Calculated properties

Compound & Symmetry & System & Method & Computed electronic band gap [eV] \\
\hline
ClH$_{4}$K$_{5}$ & Immm & - & r²SCANh & 4.70 \\
vanadium molybdenum silicide (V$_{3}$MoSi$_{2}$) & Fmm2 & constrained to the Ta$_{3}$MoSi$_{2}$ lattice & vdW-DF3-opt2 & 0.00 \\
Ag2FeBr4 & Cmmm & - & WC & 0.00 \\
AlAsIn$_{3}$Sb$_{3}$ & Pmm2 & - & HSE06 & 0.47 \\
GeO$_{14}$Si$_{3}$Y$_{4}$ & Pm & - & DD-r²SCANH & 8.16 \\
intermetallic YNi$_{3}$Cu$_{2}$ & P6/mmm & under biaxial strain of +1.5% in the (0001) plane & r²SCAN+rVV10 & 0.00 \\
SeSr$_{6}$Te$_{5}$ & C2/m & - & r²SCAN0 & 3.31 \\
intermetallic TaRuPt$_{4}$ & F$\bar{4}$3m & - & HSE06 & 0.00 \\
SrAuLiSi2 & I-4m2 & - & TM & 0.00 \\
intermetallic NbRuCo$_{2}$ & P4/mmm & under +1.5% shear between [001] and [110] & HSE06 & 0.00 \\
CdCu$_{2}$SSeSiTe$_{2}$ & P1 & - & HSE06 & 1.50 \\
BaSrCdSb2 & Cmc21 & - & HSE06 & 1.03 \\